Calculated properties

compound & space group & case & theory & remark & result \\
\hline
H-terminated Si(111) (one H per surface Si) after addition of 1.7 HF per nm² & - & recoil ejection of Si(SiH)F2 from the surface, 24.88 eV of recoil energy imparted along the outward normal to the entire Si(SiH)F2 moiety, attached via 3 Si–Si bonds with its Si lying 2.98 Å beneath the topmost atom, 1.15 nm² simulation cell, 0 K, single run & r2SCAN molecular dynamics & - & Si(SiH)F2 restoring force (t = 63.56 fs) -0.20 eV/Å; Si(SiH)F2 restoring force (t = 74.91 fs) -0.06 eV/Å \\
α-cristobalite SiO2(101) with 4.9 single silanols per nm² & - & C atom (in a molecule with no bond to the surface; bonded to 3 H and C; one of 6 alike) of intact adsorbed 2,2,6,6-tetramethyl-3,5-heptanedione (enol), coverage 0.61 per nm² & PBEsol ΔSCF on r2SCAN+rVV10 geometries & not checked against measurements & core-level C 1s binding-energy shift (relative to C bonded to 3 H and C in gaseous Hthd, a mean over 6 such atoms) -0.15 eV \\
bare ruthenium (0001) substrate & - & band of the skeletal bend at Co bonded to six C and three Ru (mixed with the skeletal bend at Ru bonded to C, O and 9 Ru; one mode per cell) at the reacting site after the step CoCp(CO)2 → Co(C5H5)(CO)* + CO*, simulation cell of 1.0 nm² & DFT-PBEsol & not checked against measurements; the product may have lower forms & IR band intensity per simulation cell (electric field along the surface normal) 5.0 km/mol \\
Ru2Al3 & I4/mmm & antisite disorder, long-range order parameter 0.90, where 1 is ordered and 0 random, begun with parallel moments & DFT-PBEsol & relaxed without spin & approximate relative contribution of aluminum to the PDOS at EF 8 %; approximate relative contribution of ruthenium to the PDOS at EF 92 % \\
bare (001) surface of the monoclinic polymorph of ZrO2 & - & ordered monolayer of the amine C6H7N (R-NH2 → RNH2*, R = phenyl), 2.48 molecules/nm², 2 per cell & rev-vdW-DF2 & not checked against measurements; the surface may rebuild to a lower form; includes a rearrangement of the surface & ΔE_rxn per molecule (vs uncoated surface + gas, negative if favourable) -1.63 eV; reaction energy per unit area relative to the uncoated surface and gas-phase molecules (negative = favorable) -4.0 eV/nm² \\
Zn on Si's site near the interface of amorphous SiO2 on amorphous InGaZnO4 (model 2) & - & 1.9 Å into the amorphous SiO2 from interface 2, at a site bonded to 4 O & DFT-HSE06 & one site in one model; includes a wider rearrangement of the stack; involves a charge at which the stack's own anions bond to each other; not converged with the cell's size; this method missed its lab check & effective correlation energy U (negative for negative-U behavior), charge state -1 -0.41 eV \\
In:CdSe in the wurtzite (P6₃mc) structure at [In] = 2.4×10²⁰ cm⁻³, i.e. 1.39% of the Cd sites & - & periodic impurity array (q = 0), undoped r2SCAN+rVV10 latt. params., w/o SOC & DFT-r2SCAN & not checked against measurements & doping-induced valence band edge shift (aligned at the host cores) -0.021 eV; valence-band-edge spectral weight after doping 99 %; In share of the VB edge 0.0 %; CBM shift upon doping, with host-core alignment -0.055 eV; spectral weight PKm(k) of the conduction band edge state 98 %; In character at the bottom of the conduction band 2.9 % \\
the gas-phase ion-pair formation e⁻ + Mg(EtCp)(OH) → Mg(EtCp)⁺ + OH⁻ + e⁻ & - & - & r2SCAN-D4//ωB97X-D3(BJ) & not checked against measurements & thermochemical threshold at 0 K 9.33 eV \\
the gas-phase dissociation PMe2(NHtBu) → PMe2 + NHtBu & - & - & CCSD(T)//ωB97X-D3(BJ) & not checked against measurements & 0 K bond dissociation energy 3.26 eV \\
Zn diffusion along the Σ11 (113)[1-10] symmetric tilt grain boundary in fcc Cu & - & - & DFT-PBEsol & the same calculation in r2SCAN missed its lab check & ΔE for moving the solute from its most stable bulk Cu site to the segregation site (negative = downhill) -0.08 eV \\
β-trisilicon tetranitride & - & C(Si), M_tot = 1 μ_B at q = +1, M_tot = 0 μ_B at q = 0 & HISS & one vibration describes it poorly; such values missed their lab check & effective harmonic phonon energy of the q = +1 potential energy curve in the +1/0 configuration coordinate diagram 44 meV; HR factor, q = 0, starting at the q = +1 geometry 22; effective harmonic phonon energy of the q = 0 potential energy curve in the +1/0 configuration coordinate diagram 76 meV; PL FWHM (0 K, electron capture, initial charge +1) 0.44 eV \\
Zn-doped polar orthorhombic ZrO2 (Pca2₁) with Zn on 3.12% of cation sites and charge-compensating vacancies on 1.56% of O sites & - & Zr31ZnO63 SQS supercell, one configuration, matched to the polar phase's (001) plane at +2% biaxial strain, own lowest-energy orientation & r2SCAN+rVV10 & not checked against measurements & shortest lattice parameter of the pseudocubic cell 5.003 Å; second-longest pseudocubic lattice parameter 5.160 Å; long-axis lattice parameter of the pseudocubic cell 5.369 Å \\
Al_Hf at the 180° domain wall on (010) in polar orthorhombic Hf0.5Zr0.5O2 (space group Pca2_1) & - & tetragonal pattern retained, polar layers in registry, alternating cation planes along c, -1% biaxial strain perpendicular to the polar axis, charge state -1, defect at fractional (0, 0, 0) of the non-polar parent, 53 Å² of wall area per defect & HSE06 on r2SCAN+rVV10 geometries & not checked against measurements; the wall slides freely from some places; the wall is held partway through a step, so it depends on the defects' spacing; uncorrected for its images' field, which can attract the wall & binding energy of the defect to the domain wall, positive for attraction 0.356 eV \\
ordered Hf0.5Zr0.5O2 & Pc & (La(Hf) + La(Zr)) complex, polar orthorhombic phase, Hf and Zr in alternate (001) planes, charge -1, spin 1/2, about C1 symmetry, nucleus: Hf with 7 O at 1.99 to 2.23 Å, 2.21 Å from the atom with the most spin & r2SCAN on HSE06 geometries & this charge is never the stable one; the defect's images may have set the spin's place & ∫(ρ↑ − ρ↓) dV over the atom's Voronoi cell -0.015 electrons \\
4H-SiC & P63mc & Mg on Si's site next to Mg on Si's site, 4H polytype, charge +1, spin 5/2, on the hexagonal site of Si and the quasi-cubic site of Si, about Cs symmetry, nucleus: C with 2 Si at 1.81 to 1.82 Å and 2 Mg at 2.06 to 2.08 Å, with the most spin & PBEsol on HSE06 geometries & not a gapped ground state in this method & ¹³C Fermi contact term a 7.00 MHz; dipolar ¹³C hyperfine coupling constant T (A∥ = a_iso + 2T) 7.84 MHz; ∫(ρ↑ − ρ↓) dV over the atom's Voronoi cell 0.604 electrons \\
amorphous In-Zn oxide (In:Zn = 1:3) & - & O atom (of those within 4 Å) whose 1s level changes most at an O vacancy (charge 0) & LAK on r2SCAN geometries & such values missed their lab check; a learned potential made the glass; most sites may ionize in a larger cell; some sites aren't minima in HSE06; some sites include a lasting rearrangement of the glass & average absolute ¹⁷O quadrupole coupling constant C_Q for the 11 sites where O is bonded to 1 In and 3 Zn 2.23 MHz; ¹⁷O NQCC magnitude abs(C_Q), averaged over the 7 sites where it is bonded to 4 Zn 2.21 MHz \\
amorphous InGaO_x (In/Ga = 1/1) & - & In atom (bonded to 5 O at 2.02 to 2.21 Å), quenched sample no. 7, free of defects & DFT-r2SCAN & such values missed their lab check, which had only other elements; a learned potential made the glass; the sign means little, as η is near 1 & ¹¹⁵In nuclear quadrupole coupling constant (C_Q) 365 MHz; ηQ 0.93 \\
ordered In0.125Al0.875N & Cm & K(i), ordered alloy & DFT-r2SCAN & a lower state may be missing & unpaired electron number in the q = +1 state 0.0; unpaired electron number in the q = 0 state 1 \\
initially clean anatase TiO2(001) after adsorption of 7.0 HBr/nm² & - & cell area 1.28 nm² & r2SCAN+rVV10 & a rebuilt layer, which a real surface needn't reach; the starting surface has a lower form & q_H from Bader charge analysis, averaged over added H with 1 O in the first coordination shell 0.62 e; d_H-O (avg.), added H bound to 1 O 0.982 Å \\
a single Os adatom at a B step (with a triangular microfacet) of Os(0001) & - & - & RPBE & the same calculation in r2SCAN+rVV10 missed its lab check on metal adatoms & E_ads at the step foot (vs. free atom, negative = bound) -6.429 eV \\
wurtzite ZnO & P63mc & Pb on Zn's site, neutral, 1e20 defects/cm³ & r2SCAN + T-matrix and Boltzmann transport & this method missed its lab check; the longest shear waves are probably too slow & average defect scattering rate of 0.5 THz phonons from the force-constant difference alone 0.088 ns⁻¹; average defect scattering rate of 1 THz phonons from the force-constant difference alone 1.8 ns⁻¹ \\
amorphous InGaZnO_x (In/Ga/Zn molar ratio 2/3/1) & - & O atom (bonded to 1 In and 2 Ga; 2.75 Å from the defect) at an O vacancy holding one H (charge -1; as H on metal; the missing O was bonded to 2 In, 1 Ga and 1 Zn; nearest metals In at 1.7 Å, Zn at 2.2 Å, Ga at 2.3 Å, In at 3.1 Å and Ga at 3.4 Å) & DFT-r2SCAN & such values missed their lab check; a learned potential made the glass; it may ionize in a larger cell; metals trap two of the electrons, and in HSE06 such forms are almost never as stable as charge +1 & ¹⁷O NMR quadrupolar coupling parameter C_Q 5.14 MHz; ηQ 0.39 \\
ordered AlSb0.75As0.25 & P-43m & W(i), ordered alloy & DD-RSH-CAM & - & shortest W–Al bond length, q = +2 2.71 Å; shortest W–Al bond length, q = 0 2.67 Å \\
SiH3 at Si-terminated MoSi2(112) (tetragonal polymorph) precovered by 2.4 (CH3)3CN per nm² & - & A = 1.65 nm² & rev-vdW-DF2 & this method missed its lab check on clean surfaces & formation energy referenced to gas-phase SiH4 and H2 -0.46 eV \\
RuAl(110) with 4.0 F per square nanometre adsorbed on its terrace & - & etch step *RuF2 + *F → RuF3(g) (the Ru is an adatom, and takes F from the terrace), cell area 1.00 nm² & RPBE//r2SCAN+rVV10 & not checked against measurements; a higher saddle may lie on the way; its electronic state is in doubt; r2SCAN+rVV10's magnetism here may be an artefact & ΔE‡ 0.91 eV; reverse activation barrier relative to the adsorbed products 0.12 eV \\
baddeleyite-type hafnium(IV) oxide & - & (Y(Hf) + H(i)) complex, M_tot = 1 μ_B at q = -1, M_tot = 0 μ_B at q = -2, metastable state at q = -1 & DFT-r2SCAN & one charge is never the lowest (negative U); the pair isn't bound at some charges; the host also self-traps holes; such values missed their lab check & PL FWHM (0 K, hole capture, initial charge -2) 0.49 eV \\
amorphous InGaO_x (In/Ga = 3/1) & - & In atom (bonded to 6 O; to 5 O without the defect; 3.62 Å from the defect) at an O vacancy with one H 3.2 Å away (charge -1; as H on metal; the missing O was bonded to 4 In; the metals nearest to the vacant site are In at 1.8 Å, In at 1.8 Å, In at 2.4 Å, In at 3.8 Å and In at 3.8 Å) & LAK on r2SCAN geometries & such values missed their lab check, which had only other elements; a learned potential made the glass; metals trap two of the electrons, and in HSE06 such forms are almost never as stable as charge +1 & ¹¹⁵In nuclear quadrupole coupling constant (C_Q) 118 MHz \\
protolytic elimination of HBr from SiBr(OH)3 + H2O to form Si(OH)4 in the gas phase & - & - & ωB97X-D3(BJ) & - & first reactant's reacting Si–Br bond length 2.22 Å; Mayer bond order of the reacting Si-Br bond in the first reactant 1.10; Hirshfeld charge of Si in the first reactant 0.51 e; reacting H-O bond distance in reactant 2 0.96 Å; second-reactant Mayer bond order for the H–O bond that undergoes reaction 1.00 \\
Co interface diffusion at the Cu(111) ∥ α-quartz SiO2(0001) CSL interface (O-terminated) & - & 4:1 lattice match, 0° rotation, strains of 2.8% and 2.8% in SiO2 & DFT-r2SCAN & this method missed its lab check; an idealized interface & activation energy Q for diffusion parallel to [1-21], incl. any defect formation 1.29 eV \\
the gas-phase oxidative addition RhH(CO)3 + HF → RhH2F(CO)3 & - & - & PBE0-D3(BJ)//ωB97X-D3(BJ) & the same calculation in ωB97M-V missed its lab check on transition metals' reaction enthalpies & ΔrH(298 K) 63.5 kJ/mol \\
tantalum disilicide (TaSi2) & P6222 & B bound to the Ta vacancy, B at a site neighboring 4 Si & PBEsol on rescaled r2SCAN geometries & not checked against measurements & ZPE-uncorrected E_bind(B_i–vacancy) with attraction taken as positive 0.55 eV; zero-point-corrected vacancy binding energy E_bind of interstitial B (ZPE from r2SCAN, positive when binding is favorable) 0.54 eV \\
2H-tungsten(IV) sulfide & - & (N(S) + Ta(W)) complex, 2H polytype, at the measured lattice, charge 0, Cs symmetry, local vibrational mode: the 2nd highest of 4, mainly a stretch of Ta-N & DFT-r2SCAN & - & KE(defect N)/KE(mode) 0.94; fraction of the mode's kinetic energy on a Ta atom 2.03 Å from the defect's N atom 0.03; angle between the c axis and the displacement of the defect N atom 55 deg \\